{"compound": "GaF3(01-12) (R-3c)/HfO2(001) (Pbca) junction, coincidence cell 2", "method": "r2SCAN+rVV10 with HSE06 band edges", "valence offset (film less substrate) [eV]": -2.49, "conduction offset (film less substrate) [eV]": -0.737}
{"compound": "RbCl(100) (Fm-3m)/SrGd2O4(001) (Pnma) junction", "method": "r2SCAN+rVV10 with HSE06 band edges", "remark": "4f levels left out", "valence offset (film less substrate) [eV]": -1.66, "conduction offset (film less substrate) [eV]": -0.455}
{"compound": "CaSe(100) (Fm-3m)/YCuO2(11-20) (P63/mmc) junction", "method": "r2SCAN+rVV10 with HSE06 band edges", "valence offset (film less substrate) [eV]": 1.19, "conduction offset (film less substrate) [eV]": 0.105}
{"compound": "I41/amd TiO2(101) on P42/mnm CoF2(100)", "method": "r2SCAN+rVV10 with HSE06 band edges", "valence offset (film less substrate) [eV]": -0.441, "conduction offset (film less substrate) [eV]": -1.82}
{"compound": "P63mc BeO(10-10) on F-43m SiC(100), fit 2", "method": "r2SCAN+rVV10 with HSE06 band edges", "valence offset (film less substrate) [eV]": -3.82, "conduction offset (film less substrate) [eV]": 3.55}
{"compound": "MgAl2O4(100) (Fd-3m)/FeP2(101) (Pnnm) junction", "method": "r2SCAN+rVV10 with HSE06 band edges", "valence offset (film less substrate) [eV]": -3.23, "conduction offset (film less substrate) [eV]": 2.43}
{"compound": "Fm-3m CsF(100) on Pm-3m SrZrO3(100)", "method": "r2SCAN+rVV10 with HSE06 band edges", "valence offset (film less substrate) [eV]": -2.51, "conduction offset (film less substrate) [eV]": -0.0175}
{"compound": "I-42m Cu2CdSnTe4(001) on Pm-3m SrTiO3(100)", "method": "r2SCAN+rVV10 with HSE06 band edges", "valence offset (film less substrate) [eV]": 1.72, "conduction offset (film less substrate) [eV]": -1.11}
{"compound": "GaS(0001) (P63/mmc)/PtS(110) (P42/mmc) junction, coincidence cell 3", "method": "r2SCAN+rVV10 with HSE06 band edges", "valence offset (film less substrate) [eV]": -0.489, "conduction offset (film less substrate) [eV]": 0.222}
{"compound": "Fm-3m SrS(100) on C2/m Ga2O3(100)", "method": "r2SCAN+rVV10 with HSE06 band edges", "valence offset (film less substrate) [eV]": 2.27, "conduction offset (film less substrate) [eV]": 1.51}
{"compound": "ZnV2O6(001) (C2/m)/InVO4(001) (Cmcm) junction", "method": "r2SCAN+rVV10 with HSE06 band edges", "valence offset (film less substrate) [eV]": 0.280, "conduction offset (film less substrate) [eV]": -0.784}
{"compound": "SiGe(110) (F-43m)/Zn2V2O7(021) (C2/m) junction", "method": "r2SCAN+rVV10 with HSE06 band edges", "valence offset (film less substrate) [eV]": 3.19, "conduction offset (film less substrate) [eV]": 0.752}
{"compound": "F-43m CdS(110) on Ia-3d Y3Al5O12(110)", "method": "r2SCAN+rVV10 with HSE06 band edges", "valence offset (film less substrate) [eV]": 1.78, "conduction offset (film less substrate) [eV]": -2.35}
{"compound": "Fm-3m BaF2(110) on I41/a HfGeO4(112)", "method": "r2SCAN+rVV10 with HSE06 band edges", "valence offset (film less substrate) [eV]": -1.58, "conduction offset (film less substrate) [eV]": 1.01}
{"compound": "BN(0001) (P63/mmc)/Sb2Te3(0001) (R-3m) junction", "method": "r2SCAN+rVV10 with HSE06 band edges", "valence offset (film less substrate) [eV]": -1.91, "conduction offset (film less substrate) [eV]": 3.39}
{"compound": "Fm-3m RbCl(100) on C2/c GdNbO4(110)", "method": "r2SCAN+rVV10 with HSE06 band edges", "remark": "4f levels left out", "valence offset (film less substrate) [eV]": -0.763, "conduction offset (film less substrate) [eV]": 0.342}
{"compound": "R-3m BaNiF6(10-10) on P43212 ZnP2(001)", "method": "r2SCAN+rVV10 with HSE06 band edges", "valence offset (film less substrate) [eV]": -2.52, "conduction offset (film less substrate) [eV]": -0.665}
{"compound": "KYS2(0001) (R-3m)/KHoS2(0001) (R-3m) junction, coincidence cell 2", "method": "r2SCAN+rVV10 with HSE06 band edges", "remark": "4f levels left out", "valence offset (film less substrate) [eV]": -0.0736, "conduction offset (film less substrate) [eV]": -0.00185}
{"compound": "Al2Ge2O7(110) (C2/c)/BiScO3(010) (Cc) junction", "method": "r2SCAN+rVV10 with HSE06 band edges", "valence offset (film less substrate) [eV]": -1.08, "conduction offset (film less substrate) [eV]": 0.991}
{"compound": "Mg2NF(001) (I41/amd)/AlGaAs2(100) (P-4m2) [zincblende (110)] junction", "method": "r2SCAN+rVV10 with HSE06 band edges", "valence offset (film less substrate) [eV]": -0.713, "conduction offset (film less substrate) [eV]": 1.21}
{"compound": "F-43m GaAs(110) on Pmc21 AlGaN2(100) [wurtzite (11-20)]", "method": "r2SCAN+rVV10 with HSE06 band edges", "valence offset (film less substrate) [eV]": 1.95, "conduction offset (film less substrate) [eV]": -1.13}
{"compound": "Fm-3m MgO(100) on Pnnm OsSb2(110), fit 3", "method": "r2SCAN+rVV10 with HSE06 band edges", "valence offset (film less substrate) [eV]": -1.55, "conduction offset (film less substrate) [eV]": 4.25}
{"compound": "TlF3(010) (Pnma)/MoTe2(0001) (P63/mmc) junction", "method": "r2SCAN+rVV10 with HSE06 band edges", "valence offset (film less substrate) [eV]": -3.23, "conduction offset (film less substrate) [eV]": -1.20}
{"compound": "P63mc ZnO(0001)A on F-43m GaN(111)B, fit 2", "method": "r2SCAN+rVV10 with HSE06 band edges", "valence offset (film less substrate) [eV]": -1.29, "conduction offset (film less substrate) [eV]": -1.77, "measured": "the interface of GaN with ZnO: valence band offset = 0.8 eV (GaN's edge is the higher, film, ZnO grown by plasma-enhanced MBE, XPS/UPS), conduction band offset = 0.8 eV (GaN's edge is the higher, film, ZnO grown by plasma-enhanced MBE, XPS/UPS)"}
{"compound": "CaTiO3(010) (Pnma)/HfO2(100) (P42/nmc) junction", "method": "r2SCAN+rVV10 with HSE06 band edges", "valence offset (film less substrate) [eV]": 0.419, "conduction offset (film less substrate) [eV]": -1.96}
{"compound": "KF(100) (Fm-3m)/HfO2(100) (P42/nmc) junction, coincidence cell 2", "method": "r2SCAN+rVV10 with HSE06 band edges", "valence offset (film less substrate) [eV]": -2.76, "conduction offset (film less substrate) [eV]": -0.665}
{"compound": "InGaSb2(100) (P-4m2) [zincblende (110)]/CdTe(110) (F-43m) junction", "method": "r2SCAN+rVV10 with HSE06 band edges", "valence offset (film less substrate) [eV]": 0.761, "conduction offset (film less substrate) [eV]": -0.418}
{"compound": "Fm-3m Li3Sb(110) on I4/mmm Ca4Sb2O(001), fit 2", "method": "r2SCAN+rVV10 with HSE06 band edges", "valence offset (film less substrate) [eV]": 0.429, "conduction offset (film less substrate) [eV]": 0.0926}
{"compound": "Pnma SrCO3(001) on I-42d CuGaS2(101)", "method": "r2SCAN+rVV10 with HSE06 band edges", "valence offset (film less substrate) [eV]": -1.67, "conduction offset (film less substrate) [eV]": 2.55}
{"compound": "GaP(100) (F-43m)/CaGeN2(001) (I-42d) junction", "method": "r2SCAN+rVV10 with HSE06 band edges", "valence offset (film less substrate) [eV]": 1.13, "conduction offset (film less substrate) [eV]": -0.669}
{"compound": "NaF(100) (Fm-3m)/Zn3Mo2O9(10-2) (P21/m) junction", "method": "r2SCAN+rVV10 with HSE06 band edges", "valence offset (film less substrate) [eV]": -1.20, "conduction offset (film less substrate) [eV]": 3.24}
{"compound": "SnS2(0001) (P-3m1)/MgTe(10-10) (P63mc) junction", "method": "r2SCAN+rVV10 with HSE06 band edges", "valence offset (film less substrate) [eV]": -1.43, "conduction offset (film less substrate) [eV]": -2.26}